Calculated properties

At the DFT (r2SCAN) level, a F–C defect pair (F_i–C_Ge) in diamond-cubic germanium (expt. lattice, q = -1, C2v) (remark: the cell may be too small) shows a mean bond length d_C–Ge from the defect C to its 4 nearest Ge atoms (64-atom host supercell, 1×1×1 k-mesh) of 2.114 Å, a mean bond length d_F–Ge from the defect F to its 2 nearest Ge atoms (64-atom host supercell, 1×1×1 k-mesh) of 2.145 Å and a net μ_spin of 0 μB.